Computed values

1. Ta12RhAuSb2 (Pmm2), +1.6% biaxial strain in the (001) plane, other dimensions held: LDA density of states within about 0.4 eV of the Fermi level 0.867 states/eV per atom